Calculated properties

crystal & symmetry & case & functional & density of states within about 0.4 eV of the Fermi level [states/eV per atom] \\
\hline
TaSiTe & P4/nmm & neutral Si-on-Te antisite (Si(Te)), 24-atom cell & r²SCAN+rVV10 & 0.415 \\
Ti₁₀B₅CSi₄ & Pm & - & DFT-LDA & 0.492 \\
YHf2Zn6 & P6/mmm & neutral Y-on-Zn antisite, 27-atom cell & r2SCAN meta-GGA & 0.501 \\
AuTi₃C & Pm3̄m & - & DFT (PBEsol) & 0.679 \\
Sr2AgCu3P4 & P-4m2 & neutral Cu vacancy (4-fold site), 30-atom cell & r2SCAN meta-GGA & 0.378 \\
ScY₃La₁₂ & P4/mmm & neutral Sc-on-Y antisite (Sc(Y)) (site 1 of 2), 32-atom cell & r²SCAN+SOC & 1.432 \\
Ni₂Zr₂P₃ & P1̄ & Fe substituting for Ni (Fe(Ni)) (site 1 of 2), 1 in 8 & DFT-LDA & 0.500 \\
Bi₂Rh₃S₂ & I2₁3 & Se substituting for S (Se(S)), 1 in 8 & r²SCAN+SOC & 0.538 \\